Calculated properties

Task: estimate the DFT (r2SCAN) result for Ca3In2As4 [#12].
Answer: formation energy -0.98 eV per atom

Task: estimate the DFT (r2SCAN) result for the (001) surface of ReAl12 [Im-3] (3.7 Å film).
Answer: surface energy 1.33 J/m²